[harmonic transition-state theory on RPBE//rev-vdW-DF2] reaction Mo(CH2CHCH2)Cp(CO)2* → Mo(CH2CHCH2)(CO)2* + (Cp)* on Mo(110) precovered with 11.4 H per nm², periodic surface cell of 1.75 square nanometres (remark: an adsorbed state may be short-lived; a lower path may have been missed; only an estimate, as no saddle converged; may be too fast, as any rise to the separated fragments isn't counted; DFT didn't follow the whole path): log10 of the forward rate constant in s⁻¹ (200 °C) = -23.6, log10 of the forward rate constant in s⁻¹ (300 °C) = -17.0, log10 of the forward rate constant in s⁻¹ (400 °C) = -12.4
[harmonic transition-state theory on RPBE//rev-vdW-DF2] dissociation of adsorbed HCOOH into adsorbed COOH and H on Ru(0001) at an EtCp precoverage of 1.9 nm⁻², periodic surface cell of 1.59 square nanometres: log10 of the forward rate constant in s⁻¹ (200 °C) = 4.7, log10 of the forward rate constant in s⁻¹ (300 °C) = 6.1, log10 of the forward rate constant in s⁻¹ (400 °C) = 7.1, log10 of the backward rate constant in s⁻¹ (300 °C, per site at unit coverages) = 1.2
[harmonic transition-state theory on rev-vdW-DF2] surface reaction N2H4(ads) → 2 NH2(ads) on Rh(111) with CH2CHCH2 preadsorbed at a coverage of 2.0 nm⁻², periodic surface cell of 1.01 square nanometres (remark: this method missed its lab check on clean surfaces' barriers): log10 of the forward rate constant in s⁻¹ (200 °C) = 9.6, log10 of the forward rate constant in s⁻¹ (300 °C) = 10.0, log10 of the forward rate constant in s⁻¹ (400 °C) = 10.4, log10 of the backward rate constant in s⁻¹ (300 °C, per site at unit coverages) = -2.5
[harmonic transition-state theory on optB88-vdW//rev-vdW-DF2] loss of one O atom from adsorbed CCO to the Ir(111) surface, leaving C2* and O* (remark: the same calculation in rev-vdW-DF2 missed its lab check on barriers): log10 of the forward rate constant in s⁻¹ (200 °C) = -21.7, log10 of the forward rate constant in s⁻¹ (300 °C) = -15.8, log10 of the forward rate constant in s⁻¹ (400 °C) = -11.7, log10 of the backward rate constant in s⁻¹ (300 °C, per site at unit coverages) = -1.8